Crystal & Case & Functional & Remark & Quadrupole coupling C_Q of ⁶⁷Zn [MHz] \\
\hline
InGaZnO$_{4}$ (amorphous, quench rate = 270 K/ps) & Zn atom (bonded to 5 O; 3.68 Å from the defect) at interstitial H (charge +1; as a hydroxyl; nearest metals Zn at 2.5 Å, Zn at 2.5 Å, In at 2.7 Å, Ga at 3.0 Å and Ga at 3.0 Å) & HSE06 on r2SCAN geometries & such values missed their lab check; a learned potential made the glass & 21.4 \\